Simulation summary

Formula	Symmetry	System	Method	Remark	Interstitial P–vacancy binding energy without zero-point correction (positive = attractive) [eV]	Zero-point-corrected vacancy binding energy E_bind of interstitial P (ZPE from r2SCAN, positive when binding is favorable) [eV]
W	Pm-3n	P trapped at a vacancy, the lowest of the inequivalent W sites, P next to 10 W	RPBE on rescaled r2SCAN geometries	not checked against measurements	6.28	6.32